DFT results

At the SOGGA level, Ta2SnTe4 (Imm2) shows a ΔH_f of -0.27 eV/atom.
At the LDA level, Mo2S4Te2W (P3m1, #156) (remark: doubtful: it includes the strain energy of another functional's geometry) shows a ΔH_f of -0.73 eV/atom.
According to SCAN+rVV10, Ir5Nb2Ta2 (Immm, #71) (remark: doubtful: it includes the strain energy of another functional's geometry) has a ΔH_f of -0.65 eV/atom.
According to SOGGA11, Ag3HfNaS4 (P-43m, #215) has a bulk modulus B of 26 GPa.
According to SevenNet-l3i5 (machine-learned potential), TaAu6Ag (C2/m) has a wavenumber of the lowest-lying optical phonon at the Brillouin zone centre (negative if imaginary) of 45.44 cm⁻¹.
According to r²SCAN+SOC, Ti4VIn3 (I4/mmm) (+1% uniaxial strain along [100]) has a DOS near E_F (about ±0.2 eV) of 0.575 states/eV per atom, an elastic strain energy of 0.735 meV/atom and a tension-positive uniaxial stress of 0.950 GPa.
According to vdW-DF-cx, Al2Mg6Sr (P4/mmm, #123) (+1.5% biaxial strain in the (001) plane, other dimensions held) has an elastic strain energy of 2.710 meV/atom and an average in-plane stress (σ_xx + σ_yy)/2 (tensile > 0) of 1.157 GPa.
At the r²SCAN+D3(BJ) level, Pd3V2S8 (P-3m1) shows a hole conductivity effective mass (directional harmonic mean) of 1.106 m₀.
According to LDA+U, Cu2MnHfS4 (I-42m) has a total magnetic moment per atom of 0.00 μB/atom.
According to PBEsol, O8P2RbTa (C2/m, #12) (+1.5% uniaxial strain along [001]) has a cell volume per atom of 16.2 Å³ per atom.
According to PET-OMat-S (machine-learned potential), antifluorite CMg2 (+1% uniaxial strain along [111]) has a cell volume per atom of 13.6 Å³ per atom.
At the r2SCAN level, Ta4AuC2As (P-6m2) (+1.6% biaxial strain in the (0001) plane, other dimensions held) (remark: doubtful: the average over energy may be far from the value at the Fermi level itself, and can even change the other way) shows a DOS near E_F (about ±0.2 eV) of 0.305 states/eV per atom.
At the r²SCAN+rVV10 level, Hf2MoN2Zr (Amm2, #38) shows a DOS near E_F (about ±0.2 eV) of 0.442 states/eV per atom.
At the r2SCAN level, Ge3IrSr (I4mm, #107) shows a DOS near E_F (about ±0.2 eV) of 0.323 states/eV per atom.
At the WC level, KAg2SbCl6 (R3) shows a cell volume per atom of 29.3 Å³ per atom.
According to r2SCAN, L12 Co3Pt (remark: without LO-TO splitting) has a highest-frequency Γ mode without LO–TO splitting of 223 cm⁻¹.